DFT results

GGA-PBEsol run on anti-ThCr2Si2-type La2BiO2 finished: net spin moment = 0.0 μB/atom
QSGW with the vertex run on Tl2HgSnTe4 in I-42m, no. 121 finished: vertex-corrected QSGW band gap = 0.63 eV, smallest direct gap in vertex-corrected quasiparticle self-consistent GW = 1.08 eV
r2SCAN meta-GGA run on Li2Pd4As in P4/mmm, no. 123 finished: electrical resistivity at 300 K = 28 μΩ cm
r2SCAN meta-GGA run on FeNiB2 in I4_1md, no. 109 finished: maximum local magnetic moment = 2.03 Bohr magnetons, Js = 0.00 T, absolute DOS spin polarization at EF = 0.00 %, energetic preference for ferromagnetism over the lowest-lying alternative ordering = -59 meV per magnetic atom